Calculated properties

ZnAs$_{2}$ (P2$_{1}$/c), chlorine incorporated on the arsenic sublattice (Cl$_\text{As}$) (site 3 of 4), 1 in 16 by PBE0 -> computed width of the largest electronic gap close to E$_{F}$ 1.671 eV, computed E$_{LUMO}$ − E$_{HOMO}$ 1.671 eV; vs experiment: undoped ZnAs2 (P21/c): band gap 0.9 eV (298 K)
CuAsO$_{4}$ (C2/c), nitrogen incorporated on the oxygen sublattice (N$_\text{O}$) (site 2 of 2), 6.25% N by LC-ωPBE -> computed width of the largest electronic gap close to E$_{F}$ 7.716 eV, computed E$_{LUMO}$ − E$_{HOMO}$ 7.716 eV, net magnetic moment of the simulation cell (spin only) 1 μB, maximum atom-resolved spin moment 0.797 μB
Tl$_{2}$ReCl$_{2}$Br$_{4}$(110) surface (C2/m), 5.7 Å film by hybrid DFT (HSE06) (remark: not the ground state) -> computed VBM–CBM gap 2.48 eV
RuO$_{2}$(100) surface (C2/m), 20.7 Å film by DFT (r2SCAN) -> workfunction 5.79 eV; vs experiment: RuO2 (P42/mnm): work function 5 eV